First-principles data

r2SCAN+rVV10 predicts that CoHf₂Te₂ in C2/m has a mass density of 9.06 g cm⁻³, a decomposition energy (negative if stable) of 406 meV/atom, a cohesive energy of the solid of 5.02 eV per atom and a total DOS at the Fermi energy of 0.30 per eV per atom.
r2SCAN+U predicts that Cu₂CoSiO₄ in Pmn2₁ has a mass density of 5.20 g cm⁻³ and a decomposition energy (negative if stable) of 141 meV/atom.
r²SCAN predicts that LaRhPdSi₂ in I4̄m2 has a mass density of 7.53 g cm⁻³, a decomposition energy (negative if stable) of 52 meV/atom, a cohesive energy of the solid of 5.55 eV per atom and a total DOS at the Fermi energy of 0.72 per eV per atom.
r²SCAN gives Co2SeS3 in P212121 a mass density of 5.40 g cm⁻³, a decomposition energy (negative if stable) of 36 meV/atom, a cohesive energy of the solid of 3.87 eV per atom and a total DOS at the Fermi energy of 0.28 per eV per atom.